{"formula": "TiMnRhSn", "sg": "F-43m, #216", "xc": "hybrid DFT (HSE06)", "atomic volume [A^3/atom]": 14.6}